Computed values

According to LDA, TaHfWMo [F-43m, No. 216] has a computed band-gap energy of 0.0 eV.